Simulation summary

## Pb3MgS4 (space group R-3m)
DFT-PBEsol results
remark: doubtful: the gap is so narrow that the bands may be inverted
hole effective mass mh* harmonically averaged over directions: 0.178 m₀